Rb3VO4 (P-43m); vdW-DF; lowest Γ-point phonon frequency excluding acoustic modes (imaginary reported as negative) 33.58 cm-1